AM05 predicts that Ta2Mo2GeSi (P4mm) has a formation energy of -0.3 eV/atom.
PBEsol predicts that GeB2Se4 (I422) has a formation energy of -0.1 eV/atom.
WC gives VZn3Ga3 (R-3m) (remark: doubtful: it includes the strain energy of another functional's geometry) a formation energy of -0.1 eV/atom.
r²SCAN+D4 predicts that ThOHCl (R-3m) has a formation energy of -2.6 eV/atom.
PBEsol+D3(BJ) gives Ga2Al2N3Sb (Cmm2) (remark: doubtful: it includes the strain energy of another functional's geometry) a formation energy of -0.3 eV/atom.
r²SCAN gives SrTiPt2Al (I-4m2) a formation energy of -1.0 eV/atom.
HSE06 predicts that ScTaGa (P4/nmm) (remark: doubtful: it includes the strain energy of another functional's geometry) has a formation energy of -0.5 eV/atom.
r²SCAN gives CsSnH (P21/m) a formation energy of -0.3 eV/atom.
r²SCAN gives In2GaSb3 (P3m1) a formation energy of -0.2 eV/atom.
GAM gives K4InBr5 (I4/m) (remark: doubtful: it includes the strain energy of another functional's geometry) a formation energy of -1.6 eV/atom.
MACE-MPA-0 (machine-learned potential) predicts that K2Li2SrP2 (R-3m) has a formation energy of -0.6 eV/atom.
PET-OMAD-S (machine-learned potential) gives Zn4Pt2InAl (P-6m2) a formation energy of -0.4 eV/atom.